Relaxed structures from a DFT study of Sc on Al's site in Al7BN8 (Cm)

They can include metastable forms and reference structures, such as a clean host or a free molecule. Learned potentials proposed many of the starting structures, and made any amorphous part.

A periodic cell (Al104B15N120Sc, charge -1, atomic moments summing to 0.5 μB), relaxed in r2SCAN with forces of up to 0.12 eV/Å left:
240
Lattice="9.7746 -9.1373 5.2844 -9.7746 -9.1373 -5.2844 4.8652 -9.1373 -10.5552" pbc="T T T"
Al 0.056 -22.851 -13.134
Al 0.054 -19.787 -13.132
N -1.853 -19.715 -13.077
Al -4.837 -16.736 -13.117
Al 0.032 -16.747 -13.093
Al 0.015 -13.709 -13.144
N -1.839 -16.993 -12.827
N 0.81 -21.321 -12.287
N 0.65 -18.281 -12.261
N -4.222 -15.221 -12.276
Al -2.358 -15.215 -12.297
N 0.816 -15.217 -12.275
B -2.433 -18.273 -12.192
N 2.973 -21.316 -10.676
N 2.969 -15.224 -10.672
N -1.923 -12.153 -10.651
N -1.927 -18.318 -10.592
Al -4.888 -15.222 -10.564
Al 4.864 -15.225 -10.551
Al -0.025 -12.174 -10.558
N 3.113 -24.348 -10.543
Al 0.115 -21.318 -10.531
Al -0.029 -18.281 -10.547
N 3.124 -18.269 -10.533
N -1.766 -15.208 -10.526
Al 0.105 -15.219 -10.528
N 3.122 -12.178 -10.537
N 5.389 -25.903 -9.626
Al 2.486 -22.868 -9.642
N 5.498 -22.814 -9.631
N 0.607 -19.775 -9.63
Al 2.486 -19.763 -9.646
N 5.482 -19.815 -9.631
N 0.595 -16.774 -9.637
Al 2.476 -16.78 -9.649
N -4.284 -16.721 -9.636
Al -2.4 -16.713 -9.647
N 5.485 -16.721 -9.633
N -4.286 -13.72 -9.638
Al -2.404 -13.721 -9.645
N 0.601 -13.669 -9.634
Al 2.481 -13.667 -9.648
N 5.484 -13.728 -9.634
N 0.604 -10.678 -9.637
Al 2.483 -10.686 -9.649
N 5.488 -10.632 -9.632
Al 4.967 -22.846 -7.853
Al 0.064 -19.81 -7.855
Al 4.945 -19.774 -7.852
Al 9.824 -19.806 -7.85
Al 4.943 -16.756 -7.857
Al 0.058 -16.735 -7.86
Al 9.829 -16.738 -7.851
Al -4.822 -13.688 -7.862
Al 0.059 -13.707 -7.86
Al 4.944 -13.69 -7.857
Al -4.829 -10.663 -7.862
Al 0.064 -10.639 -7.861
N 3.036 -22.966 -7.798
N 7.911 -19.88 -7.791
N 3.027 -19.666 -7.801
N 3.025 -16.872 -7.807
N -1.858 -16.618 -7.794
N 7.912 -16.616 -7.795
N -1.858 -13.82 -7.795
N 7.912 -13.838 -7.794
N 3.027 -13.573 -7.805
N -6.743 -10.8 -7.828
N 3.03 -10.776 -7.804
Al 4.955 -10.665 -7.849
N -1.851 -10.522 -7.797
N 3.018 -7.481 -7.781
N 7.889 -22.6 -7.732
N 0.655 -21.318 -6.99
Al 2.498 -21.32 -6.985
N 5.685 -21.294 -7.002
B 7.328 -21.288 -6.979
N 10.41 -21.323 -6.991
N 0.81 -18.27 -7.018
B 2.443 -18.273 -7.002
N 5.533 -18.261 -6.99
Al 7.375 -18.255 -6.972
N 10.58 -18.27 -7.01
N -4.072 -15.222 -7.017
B -2.44 -15.223 -6.999
N 0.647 -15.222 -7
Al 2.488 -15.224 -6.996
N 5.698 -15.224 -7.016
B 7.334 -15.224 -6.999
N 10.418 -15.226 -6.991
B -7.321 -12.187 -7.009
N -4.236 -12.174 -6.997
Al -2.395 -12.171 -6.984
N 0.813 -12.173 -7.02
B 2.446 -12.168 -7.005
N 5.533 -12.185 -6.99
Al 7.377 -12.193 -6.973
N -4.055 -9.13 -7.03
B -2.436 -9.129 -7.004
N 0.649 -9.133 -6.987
Al 2.491 -9.133 -6.974
N 5.684 -9.146 -6.984
N 2.971 -18.273 -5.412
N 12.737 -18.277 -5.402
N -1.915 -15.223 -5.4
N 7.865 -15.227 -5.396
N -6.793 -12.206 -5.41
N 2.97 -12.168 -5.418
N -1.92 -9.125 -5.393
N 2.98 -6.086 -5.395
N 3.126 -21.318 -5.258
Al 5.003 -21.308 -5.252
Al 0.119 -18.27 -5.26
Al 4.872 -18.264 -5.276
Al -0.016 -15.222 -5.284
N 3.128 -15.222 -5.274
Al 5.006 -15.224 -5.26
Al 9.768 -15.226 -5.27
Al -4.895 -12.18 -5.279
N -1.755 -12.175 -5.26
Al 0.119 -12.172 -5.265
Al 4.871 -12.183 -5.277
N -6.582 -9.245 -5.33
Al -4.738 -9.163 -5.274
Al -0.018 -9.126 -5.273
Al 0.111 -6.089 -5.252
N 8.018 -18.259 -5.246
Al 9.898 -18.265 -5.249
N 8.012 -12.191 -5.242
N 3.124 -9.133 -5.246
Al 5.002 -9.139 -5.239
N 0.605 -19.817 -4.36
Al 2.486 -19.828 -4.376
N 5.487 -19.758 -4.353
Al 7.37 -19.746 -4.354
Al -2.394 -16.78 -4.366
N 5.498 -16.768 -4.36
Al 7.377 -16.773 -4.359
N 0.605 -16.72 -4.37
Al 2.488 -16.715 -4.384
Al 12.287 -16.712 -4.359
N -4.276 -13.679 -4.36
Al -2.395 -13.666 -4.37
N 0.601 -13.721 -4.375
Al 2.481 -13.72 -4.405
N 5.499 -13.679 -4.363
Al 7.377 -13.681 -4.359
Al -7.267 -10.651 -4.37
N -4.255 -10.697 -4.352
Al -2.386 -10.689 -4.359
N 0.604 -10.627 -4.357
Al 2.487 -10.623 -4.362
N -4.339 -7.591 -4.357
Al -2.434 -7.575 -4.36
N 0.609 -7.632 -4.355
Al 2.491 -7.639 -4.363
N 0.607 -4.541 -4.356
Al 2.491 -4.534 -4.368
N 10.394 -16.72 -4.349
N 10.378 -13.727 -4.347
N 5.478 -10.695 -4.341
Al 7.361 -10.718 -4.328
Sc -7.161 -7.563 -4.306
Al 0.076 -16.752 -2.586
Al 9.849 -16.756 -2.573
Al 4.95 -16.732 -2.581
N 3.041 -16.638 -2.565
N 3.034 -13.78 -2.599
Al 0.066 -13.681 -2.593
Al 4.949 -13.71 -2.587
Al 9.84 -13.691 -2.57
Al 0.075 -10.667 -2.575
Al 4.945 -10.647 -2.567
Al 0.063 -7.597 -2.58
Al 4.955 -7.62 -2.576
Al 0.07 -4.576 -2.577
N -1.845 -16.872 -2.525
N 7.931 -16.868 -2.516
N -1.849 -13.57 -2.529
N 7.924 -13.579 -2.512
N -1.838 -10.781 -2.519
N 7.919 -10.795 -2.496
N 3.03 -10.524 -2.515
N 3.038 -7.734 -2.519
N -1.856 -7.486 -2.525
N -1.842 -4.69 -2.518
N 3.035 -4.448 -2.523
N 0.806 -15.209 -1.766
B 2.463 -15.16 -1.771
N 0.661 -18.267 -1.721
Al 2.505 -18.28 -1.729
Al -2.38 -15.221 -1.71
N 5.548 -15.221 -1.721
Al 7.382 -15.225 -1.696
N 10.586 -15.221 -1.722
B 12.221 -15.227 -1.706
B -2.427 -12.181 -1.718
N 0.661 -12.178 -1.716
Al 2.502 -12.182 -1.699
N 5.703 -12.181 -1.729
B 7.337 -12.181 -1.703
Al -2.384 -9.136 -1.702
N 0.819 -9.129 -1.736
B 2.452 -9.132 -1.717
N 5.54 -9.133 -1.711
Al 7.382 -9.134 -1.698
B -2.434 -6.082 -1.713
N 0.657 -6.089 -1.713
Al 2.498 -6.09 -1.702
Al -2.391 -3.044 -1.706
N 0.821 -3.043 -1.738
N 3 -15.085 -0.327
N 7.868 -12.181 -0.11
N 2.98 -9.13 -0.119
Al -0.001 -18.271 -0.001
Al 0.128 -15.21 0.008
Al 4.862 -15.186 -0.001
N 8.005 -15.228 0.037
Al 0.013 -12.184 0.006
N 3.136 -12.168 0.032
Al 5.008 -12.171 0.029
Al 9.765 -12.18 0.009
Al 0.134 -9.133 0.024
Al 4.879 -9.132 0.006
N 8.018 -9.133 0.028
N 3.137 -6.094 0.023
Al 5.014 -6.088 0.025
Al 0.135 -3.04 0.022
Al 2.537 -13.699 0.938
N 5.508 -13.706 0.927
Al 7.377 -13.729 0.926
Al 2.499 -10.686 0.923
N 5.502 -10.624 0.926
Al 7.381 -10.625 0.919
Al 2.499 -7.581 0.916
N 5.499 -7.635 0.924
Al 2.499 -4.605 0.915
Al 9.846 -10.642 2.705
N 7.929 -10.534 2.761
B 7.345 -9.135 3.565

A periodic cell (Al104B15N120Sc, charge +1, atomic moments summing to 0.6 μB), relaxed in r2SCAN with forces of up to 0.20 eV/Å left:
240
Lattice="9.7746 -9.1373 5.2844 -9.7746 -9.1373 -5.2844 4.8652 -9.1373 -10.5552" pbc="T T T"
Sc -2.489 -17.217 -14.377
N -1.343 -15.785 -13.545
N -1.87 -19.696 -13.099
Al -4.928 -16.704 -13.105
Al 0.045 -13.684 -13.11
N 0.809 -21.297 -12.301
N 0.619 -18.2 -12.314
N -4.199 -15.216 -12.302
Al -2.37 -14.95 -12.256
N 0.955 -15.135 -12.235
B -2.519 -18.517 -12.143
N 2.97 -21.308 -10.686
N -1.93 -18.317 -10.676
N 3.149 -24.34 -10.564
Al -0.016 -18.255 -10.585
Al -4.882 -15.213 -10.57
N -1.731 -15.208 -10.564
N 3.027 -15.208 -10.648
Al -0.017 -12.152 -10.556
N -1.916 -12.12 -10.636
Al 0.117 -21.313 -10.544
N 3.126 -18.266 -10.546
Al 0.157 -15.202 -10.535
N 3.14 -12.165 -10.535
Al 2.486 -22.866 -9.659
N 0.597 -19.754 -9.661
Al 2.481 -19.753 -9.656
N 0.607 -16.767 -9.655
Al 2.498 -16.771 -9.659
N -4.274 -16.721 -9.663
Al -2.397 -16.707 -9.684
N -4.261 -13.719 -9.658
Al 2.468 -10.684 -9.659
N 5.31 -25.936 -9.604
N 5.506 -22.812 -9.64
N 5.496 -19.82 -9.639
N 5.506 -16.729 -9.638
Al -2.378 -13.704 -9.643
N 0.617 -13.653 -9.635
Al 2.501 -13.655 -9.648
N 5.512 -13.719 -9.636
N 0.602 -10.661 -9.639
N 5.521 -10.629 -9.649
Al 4.941 -22.819 -7.859
Al 0.07 -19.803 -7.875
Al 4.946 -19.754 -7.859
Al 9.833 -19.787 -7.853
Al 0.068 -16.733 -7.878
Al 4.952 -16.75 -7.867
Al 9.836 -16.727 -7.861
Al -4.803 -13.687 -7.878
Al 0.072 -13.703 -7.866
Al 4.955 -13.692 -7.866
Al -4.817 -10.659 -7.865
Al 4.93 -10.694 -7.882
Al 0.064 -10.633 -7.867
N 3.035 -22.961 -7.811
N 7.918 -19.826 -7.796
N 3.027 -19.655 -7.816
N 3.034 -16.87 -7.817
N -1.849 -16.624 -7.833
N 7.921 -16.598 -7.801
N -1.844 -13.825 -7.807
N 7.929 -13.839 -7.808
N 3.038 -13.565 -7.805
N -6.732 -10.772 -7.825
N 3.027 -10.777 -7.817
N -1.847 -10.515 -7.801
N 2.985 -7.471 -7.778
N 7.898 -22.442 -7.688
N 0.658 -21.311 -7.01
Al 2.5 -21.308 -6.994
N 5.679 -21.27 -7.006
N 10.433 -21.29 -6.981
B 7.339 -21.205 -6.971
N 0.816 -18.266 -7.033
B 2.448 -18.272 -7.024
N 10.586 -18.255 -7.018
N 5.536 -18.245 -6.989
Al 7.378 -18.223 -6.971
N -4.06 -15.225 -7.036
B -2.433 -15.223 -7.019
N 0.656 -15.222 -7.011
Al 2.496 -15.222 -7.015
N 5.705 -15.218 -7.02
B 7.342 -15.227 -7.008
N 10.424 -15.215 -6.995
B -7.301 -12.194 -7.028
N -4.218 -12.175 -7.015
Al -2.38 -12.169 -6.996
N 0.821 -12.169 -7.023
B 2.448 -12.173 -7.018
N 5.541 -12.181 -6.997
Al 7.379 -12.224 -6.987
N 5.679 -9.157 -7.025
N -4.054 -9.127 -7.035
B -2.414 -9.133 -7.01
N 0.655 -9.127 -7.006
Al 2.482 -9.14 -6.983
N 2.982 -18.278 -5.423
N 12.72 -18.278 -5.415
N -1.907 -15.228 -5.418
N 7.859 -15.217 -5.401
N -6.755 -12.248 -5.44
N 2.984 -12.169 -5.416
N -1.861 -9.158 -5.42
N 2.991 -6.085 -5.408
N 3.139 -21.309 -5.268
Al 5.015 -21.293 -5.255
Al 0.119 -18.277 -5.279
Al 4.883 -18.261 -5.276
Al 14.601 -18.289 -5.29
Al 9.898 -18.249 -5.256
Al -0.015 -15.228 -5.302
N 3.132 -15.226 -5.287
Al 5.013 -15.222 -5.269
Al 9.762 -15.218 -5.279
Al -4.858 -12.195 -5.297
N -1.744 -12.185 -5.269
Al 0.125 -12.174 -5.271
Al 4.882 -12.18 -5.28
N 8.011 -12.187 -5.261
N -6.555 -9.253 -5.301
Al -4.694 -9.15 -5.271
Al 0.021 -9.143 -5.288
N 3.127 -9.138 -5.258
Al 0.15 -6.074 -5.261
N 8.017 -18.237 -5.245
Al 4.994 -9.14 -5.244
Al 2.484 -16.737 -4.451
Al 2.483 -13.72 -4.45
N 0.618 -19.811 -4.369
Al 2.498 -19.826 -4.378
N 5.494 -19.748 -4.352
Al -2.393 -16.78 -4.383
Al 7.375 -16.759 -4.354
N 0.612 -16.725 -4.379
N 10.397 -16.704 -4.357
Al 12.29 -16.703 -4.379
N -4.261 -13.688 -4.37
Al -2.387 -13.674 -4.385
N 0.611 -13.73 -4.376
Al 7.375 -13.677 -4.362
N 10.379 -13.719 -4.359
Al -7.24 -10.749 -4.445
N -4.247 -10.705 -4.363
Al -2.368 -10.693 -4.374
N 5.494 -10.687 -4.355
N 0.621 -10.639 -4.358
Al 2.497 -10.629 -4.362
N -4.099 -7.644 -4.399
Al -2.267 -7.597 -4.391
N 0.619 -7.635 -4.364
Al 2.501 -7.639 -4.371
N 0.634 -4.527 -4.367
Al 2.509 -4.526 -4.382
Al 7.376 -19.724 -4.349
N 5.486 -16.755 -4.344
N 5.485 -13.681 -4.348
Al 7.374 -10.72 -4.334
Al 0.051 -16.791 -2.609
Al 4.969 -16.721 -2.564
Al 9.849 -16.744 -2.579
N 3.009 -16.575 -2.566
N 3.006 -13.891 -2.565
Al -4.795 -13.706 -2.592
Al 0.05 -13.664 -2.605
Al 4.965 -13.732 -2.566
Al 9.835 -13.687 -2.581
Al 0.082 -10.661 -2.581
Al 4.958 -10.656 -2.571
Al -4.79 -10.62 -2.595
Al 0.103 -7.597 -2.575
Al 4.969 -7.626 -2.591
Al -4.543 -7.454 -2.636
Al 0.12 -4.571 -2.583
N -1.844 -16.864 -2.539
N 7.921 -16.852 -2.51
N -1.846 -13.57 -2.538
N 7.909 -13.582 -2.517
N -1.838 -10.772 -2.524
N 7.924 -10.794 -2.512
N 3.045 -10.566 -2.521
N 3.054 -7.749 -2.531
N -1.803 -7.48 -2.517
N -1.774 -4.661 -2.504
N 3.056 -4.443 -2.543
B 2.333 -15.238 -2.214
N 0.874 -15.231 -1.795
N 0.663 -18.266 -1.719
Al 2.5 -18.268 -1.688
Al -2.381 -15.217 -1.718
Al 7.37 -15.218 -1.673
N 10.593 -15.208 -1.733
B 12.208 -15.217 -1.712
B -2.425 -12.163 -1.723
N 0.659 -12.185 -1.72
Al 2.491 -12.202 -1.69
N 5.697 -12.191 -1.729
B 7.344 -12.189 -1.708
Al -2.372 -9.118 -1.715
N 0.841 -9.138 -1.738
B 2.466 -9.144 -1.715
N 5.55 -9.138 -1.726
Al 7.39 -9.132 -1.715
N 0.693 -6.087 -1.717
Al 2.528 -6.094 -1.715
B -2.351 -6.018 -1.673
Al -2.369 -3.027 -1.707
N 0.852 -3.036 -1.743
N 5.494 -15.222 -1.639
N 7.881 -12.175 -0.123
N 2.998 -9.147 -0.134
Al 0.174 -15.236 0.027
N 8.059 -15.204 0.027
Al 0.004 -12.177 0.002
N 3.149 -12.226 0.028
Al 5.04 -12.199 0.043
Al 9.78 -12.173 -0.006
Al 0.143 -9.134 0.017
Al 4.895 -9.141 -0.005
N 8.022 -9.131 0.012
Al 0.043 -6.085 0.005
N 3.158 -6.11 0.01
Al 5.03 -6.096 0.011
Al 0.145 -3.048 0.007
Al 4.962 -15.254 0.147
N 3.209 -15.333 0.842
Al 7.432 -13.721 0.944
Al 2.517 -10.685 0.913
N 5.506 -10.633 0.919
Al 7.388 -10.623 0.908
Al 2.518 -7.592 0.906
N 5.506 -7.641 0.914
Al 2.523 -4.63 0.903
N 5.569 -13.705 0.972
Al 2.507 -13.606 1.085
Al 9.86 -10.648 2.693
N 7.942 -10.522 2.749
B 7.339 -9.138 3.555

A periodic cell (Al104B15N120Sc, charge +3, atomic moments summing to 0.7 μB), relaxed in r2SCAN with forces of up to 0.15 eV/Å left:
240
Lattice="9.7746 -9.1373 5.2844 -9.7746 -9.1373 -5.2844 4.8652 -9.1373 -10.5552" pbc="T T T"
Sc -2.589 -17.456 -14.294
N -1.447 -15.897 -13.559
N -1.882 -19.613 -13.055
Al -4.946 -16.66 -13.11
Al 0.082 -13.616 -13.098
N 0.801 -21.306 -12.296
N 0.613 -18.206 -12.303
N -4.212 -15.207 -12.289
N 0.896 -15.127 -12.256
Al -2.397 -14.931 -12.224
B -2.571 -18.72 -11.993
N 2.966 -21.318 -10.684
N -1.935 -18.339 -10.692
N 2.995 -15.205 -10.666
N 3.15 -24.352 -10.557
Al 4.865 -21.317 -10.554
Al 0.004 -18.27 -10.57
Al -4.899 -15.206 -10.555
N -1.744 -15.222 -10.557
N -1.917 -12.125 -10.634
Al 0.121 -21.324 -10.537
N 3.117 -18.271 -10.541
Al 0.142 -15.201 -10.531
N 3.145 -12.152 -10.526
Al -0.02 -12.144 -10.543
Al 2.478 -22.873 -9.656
N 0.593 -19.765 -9.655
Al 2.482 -19.761 -9.65
N 0.591 -16.771 -9.659
Al 2.488 -16.773 -9.658
N -4.278 -16.717 -9.659
Al -2.411 -16.7 -9.656
N -4.265 -13.719 -9.654
Al 2.459 -10.675 -9.656
N 5.371 -25.932 -9.603
N 5.511 -22.828 -9.632
N 5.491 -19.827 -9.637
N 5.492 -16.726 -9.642
Al -2.384 -13.704 -9.63
N 0.608 -13.653 -9.639
N 5.503 -13.718 -9.64
Al 2.492 -13.648 -9.649
N 0.599 -10.654 -9.632
N 5.549 -10.604 -9.65
Al 4.922 -22.811 -7.852
Al 0.072 -19.804 -7.865
Al 4.945 -19.759 -7.857
Al 9.832 -19.768 -7.852
Al 4.944 -16.753 -7.869
Al 0.064 -16.735 -7.873
Al 9.83 -16.723 -7.862
Al -4.812 -13.689 -7.877
Al 0.07 -13.703 -7.865
Al 4.947 -13.698 -7.87
Al -4.822 -10.665 -7.869
Al 4.923 -10.707 -7.899
Al 0.053 -10.633 -7.864
N 3.025 -22.963 -7.809
N 7.917 -19.84 -7.792
N 3.025 -19.66 -7.814
N 3.027 -16.87 -7.821
N -1.853 -16.631 -7.828
N 7.913 -16.598 -7.801
N -1.846 -13.827 -7.804
N 7.932 -13.832 -7.822
N 3.035 -13.561 -7.807
N -6.738 -10.772 -7.817
N 3.039 -10.763 -7.818
N -1.856 -10.515 -7.8
N 2.985 -7.478 -7.788
N 7.927 -22.464 -7.674
N 0.652 -21.316 -7.008
Al 2.492 -21.307 -6.989
N 5.689 -21.28 -7.006
N 10.445 -21.254 -6.963
B 7.347 -21.208 -6.956
N 0.813 -18.267 -7.033
B 2.444 -18.273 -7.024
N 5.531 -18.248 -6.993
Al 7.37 -18.227 -6.972
N 10.586 -18.246 -7.014
N -4.066 -15.226 -7.036
B -2.439 -15.221 -7.013
N 0.653 -15.222 -7.014
Al 2.49 -15.224 -7.017
N 5.7 -15.217 -7.023
B 7.33 -15.242 -7.005
N 10.422 -15.216 -6.991
Al 7.374 -12.264 -6.972
B -7.308 -12.204 -7.047
N -4.223 -12.178 -7.016
Al -2.385 -12.172 -6.997
N 0.822 -12.167 -7.025
B 2.444 -12.179 -7.013
N 5.545 -12.175 -7.003
N -4.071 -9.13 -7.033
B -2.424 -9.139 -7.012
N 0.648 -9.126 -7.005
Al 2.47 -9.138 -6.986
N 5.776 -9.147 -7.032
N 2.978 -18.279 -5.426
N 12.719 -18.269 -5.407
N -1.911 -15.231 -5.42
N 7.851 -15.221 -5.406
N -6.748 -12.275 -5.45
N 2.982 -12.169 -5.42
N -1.876 -9.166 -5.421
N 2.978 -6.087 -5.408
N 3.135 -21.313 -5.267
Al 5.01 -21.295 -5.254
Al 0.117 -18.277 -5.28
Al 4.878 -18.263 -5.28
Al 9.886 -18.25 -5.256
Al -0.019 -15.23 -5.306
N 3.128 -15.226 -5.289
Al 5.006 -15.224 -5.272
Al 9.751 -15.221 -5.281
Al -4.85 -12.215 -5.3
N -1.754 -12.186 -5.269
Al 0.117 -12.175 -5.273
Al 4.874 -12.184 -5.28
N 8.008 -12.191 -5.259
N -6.578 -9.236 -5.28
Al -4.694 -9.156 -5.272
Al 0.009 -9.15 -5.289
N 3.129 -9.138 -5.267
Al 0.138 -6.077 -5.262
N 8.01 -18.242 -5.248
Al 4.981 -9.127 -5.219
Al 2.482 -16.738 -4.458
Al 2.475 -13.722 -4.455
Al -7.23 -10.8 -4.493
N 0.615 -19.813 -4.372
Al 2.495 -19.826 -4.381
N 5.488 -19.75 -4.354
Al -2.398 -16.781 -4.385
Al 7.367 -16.766 -4.358
N 0.611 -16.724 -4.382
N 10.379 -16.705 -4.355
Al 12.256 -16.704 -4.381
N -4.259 -13.697 -4.369
Al -2.387 -13.681 -4.387
N 0.605 -13.731 -4.378
N 5.483 -13.68 -4.352
Al 7.37 -13.69 -4.36
N 10.373 -13.728 -4.357
N -4.276 -10.711 -4.356
Al -2.378 -10.7 -4.374
N 5.496 -10.683 -4.363
N 0.614 -10.641 -4.359
Al 2.487 -10.632 -4.365
N -4.102 -7.655 -4.393
Al -2.261 -7.607 -4.396
N 0.599 -7.639 -4.365
Al 2.483 -7.641 -4.371
N 0.617 -4.53 -4.367
Al 2.493 -4.525 -4.382
Al 7.367 -19.725 -4.349
N 5.48 -16.757 -4.349
Al 7.369 -10.756 -4.295
Al 0.046 -16.789 -2.619
Al 4.965 -16.728 -2.575
Al 9.834 -16.747 -2.578
N 3.007 -16.577 -2.561
N 3.001 -13.894 -2.567
Al -4.791 -13.714 -2.595
Al 0.044 -13.663 -2.608
Al 4.957 -13.729 -2.573
Al 9.831 -13.689 -2.579
Al 0.076 -10.664 -2.582
Al 4.946 -10.654 -2.571
Al -4.76 -10.629 -2.579
Al 0.09 -7.599 -2.573
Al 4.956 -7.626 -2.582
Al -4.512 -7.482 -2.635
Al 0.106 -4.571 -2.584
N -1.846 -16.862 -2.538
N 7.91 -16.858 -2.512
N -1.851 -13.572 -2.534
N 7.904 -13.584 -2.518
N -1.852 -10.776 -2.524
N 7.923 -10.794 -2.501
N 3.036 -10.569 -2.525
N 3.04 -7.752 -2.536
N -1.831 -7.476 -2.516
N -1.799 -4.657 -2.504
N 3.045 -4.443 -2.546
B 2.329 -15.237 -2.221
N 0.873 -15.233 -1.792
N 0.66 -18.262 -1.722
Al 2.493 -18.264 -1.7
Al -2.384 -15.221 -1.717
N 5.49 -15.225 -1.651
Al 7.37 -15.222 -1.685
N 10.588 -15.213 -1.733
B 12.197 -15.21 -1.705
B -2.424 -12.174 -1.722
N 0.652 -12.189 -1.718
Al 2.482 -12.205 -1.694
N 5.69 -12.191 -1.735
B 7.337 -12.195 -1.704
Al -2.368 -9.125 -1.709
N 0.828 -9.14 -1.738
B 2.455 -9.145 -1.716
N 5.543 -9.14 -1.726
Al 7.382 -9.132 -1.705
N 0.677 -6.087 -1.719
Al 2.514 -6.098 -1.718
B -2.369 -6.015 -1.684
Al -2.359 -3.007 -1.7
N 0.845 -3.034 -1.744
N 7.869 -12.177 -0.123
N 2.989 -9.152 -0.135
Al 0.163 -15.231 0.013
N 8.041 -15.208 0.024
N 3.144 -12.238 0.029
Al 5.034 -12.191 0.033
Al 9.772 -12.172 -0.006
Al 0.136 -9.138 0.02
Al 4.887 -9.14 -0.004
N 8.02 -9.132 0.015
Al 0.024 -6.087 -0.001
N 3.152 -6.12 0.004
Al 5.026 -6.103 0.011
Al 0.143 -3.048 0.003
Al 5.032 -15.27 0.127
Al 7.433 -13.719 0.939
Al 2.512 -10.683 0.913
N 5.499 -10.635 0.92
Al 7.383 -10.62 0.908
Al 2.506 -7.596 0.904
N 5.501 -7.644 0.916
Al 2.514 -4.65 0.897
N 3.306 -15.313 1.007
N 5.551 -13.706 0.968
Al 2.491 -13.568 1.117
Al 9.858 -10.646 2.685
N 7.943 -10.512 2.75
B 7.337 -9.127 3.547
Al 9.72 -9.145 5.245

A periodic cell (Al41B6N48Sc, charge -2), relaxed in r2SCAN with forces of up to 0.29 eV/Å left:
96
Lattice="9.7657 0 0.0055 4.8829 -9.1373 0.0027 -0.0177 0 -10.5579" pbc="T T T"
Al 4.977 -6.082 -10.526
N 12.865 -6.136 -10.507
Al 4.899 -3.035 -10.535
N 8.021 -2.969 -10.51
Al 9.891 -3.036 -10.514
Al 9.676 -0.007 -10.484
Al 12.319 -7.713 -9.55
N 5.422 -7.615 -9.635
Sc 7.48 -7.63 -9.59
N 10.326 -7.59 -9.615
Al 2.496 -4.627 -9.624
N 10.382 -4.584 -9.617
N 5.493 -4.543 -9.622
Al 7.379 -4.475 -9.638
N 5.537 -1.553 -9.619
Al 2.514 -1.538 -9.63
N 10.413 -1.513 -9.63
Al 7.451 -1.413 -9.545
Al 4.834 -7.683 -7.864
Al 9.751 -1.46 -7.871
Al 9.913 -7.621 -7.788
N 3.029 -4.629 -7.787
Al 4.94 -4.612 -7.84
N 7.913 -4.542 -7.796
Al 9.819 -4.533 -7.84
Al 5.004 -1.532 -7.842
N 3.082 -1.403 -7.786
N 12.718 -7.275 -7.68
N 7.869 -1.877 -7.689
N 8.008 -7.783 -7.574
Al 7.48 -0.013 -7.164
N 5.768 -9.135 -6.974
N 5.524 -6.145 -6.992
N 10.564 -6.03 -6.972
B 12.208 -6.012 -6.955
N 5.684 -3.104 -6.984
B 7.326 -3.119 -6.956
Al 2.486 -3.009 -6.977
N 10.409 -3.003 -6.994
N 5.605 -0.024 -6.987
B 7.375 -9.125 -6.924
Al 7.37 -6.135 -6.923
N 7.862 -3.097 -5.363
Al 4.876 -6.103 -5.27
N 12.749 -6.045 -5.349
Al 9.758 -3.04 -5.276
Al 0.137 -0.002 -5.258
N 3.014 -0.028 -5.324
Al 4.915 -0.011 -5.286
N 8.035 -0.001 -5.324
N 8.004 -6.089 -5.194
Al 9.878 -6.074 -5.235
Al 4.996 -3.064 -5.248
N 3.123 -3.046 -5.24
N 10.388 -7.634 -4.371
Al 12.273 -7.644 -4.423
N 5.51 -1.516 -4.366
Al 7.393 -1.496 -4.426
N 5.511 -7.596 -4.34
Al 7.39 -7.599 -4.334
N 5.486 -4.603 -4.335
Al 7.364 -4.598 -4.332
Al 2.494 -4.529 -4.338
N 10.38 -4.529 -4.335
Al 2.494 -1.567 -4.346
N 10.383 -1.548 -4.34
N 12.816 -7.723 -2.587
Al 4.964 -7.628 -2.564
Al 9.843 -7.603 -2.592
Al 4.957 -4.551 -2.559
Al 9.84 -4.567 -2.564
Al 4.96 -1.539 -2.592
Al 9.839 -1.505 -2.564
N 7.93 -1.405 -2.589
N 7.932 -7.497 -2.502
N 7.924 -4.66 -2.517
N 3.043 -4.446 -2.497
N 3.042 -1.679 -2.525
N 10.582 -9.136 -1.788
B 12.231 -9.136 -1.798
N 5.709 -6.076 -1.725
N 10.444 -6.092 -1.73
Al 12.283 -6.122 -1.691
B 7.361 -6.027 -1.706
B 2.475 -3.065 -1.699
N 5.556 -3.036 -1.706
Al 7.401 -2.999 -1.683
N 10.598 -3.046 -1.718
N 0.658 -0.001 -1.68
Al 2.502 -0.029 -1.706
N 12.705 -9.131 -0.32
N 7.926 -5.943 -0.209
N 3.014 -3.087 -0.114
Al 9.815 -6.066 -0.003
N 3.229 -0.139 -0.043
Al 5.098 -0.029 0.003
